Computed values

Sr4Ga2C (I4_1/amd)
functional: PBEsol
volume: 29.3 Å³ per atom

CoPt6In (P4/mmm)
functional: MACE-MPA-0 (machine-learned potential)
remark: not the ground state
volume: 15.6 Å³ per atom

Na2SiSe3 (Cmc21), +1% biaxial strain in the (001) plane
functional: r2SCAN
volume: 28.1 Å³ per atom

ZrTaPt8 (Cmmm)
functional: HSE06
volume: 15.8 Å³ per atom

LaLuV2O8 (I-4m2), -2.4% biaxial strain in the (100) plane
functional: r2SCAN
volume: 13.5 Å³ per atom

Pb2Si2CGe3 (Cmm2)
functional: r2SCAN
volume: 22.8 Å³ per atom

CoCu3Al6 (P3m1), -0.5% uniaxial strain along [1-100]
functional: r2SCAN
volume: 14.1 Å³ per atom

Ni2PtAl3 (P3m1), +0.5% biaxial strain in the (10-10) plane
functional: PBEsol
volume: 13.4 Å³ per atom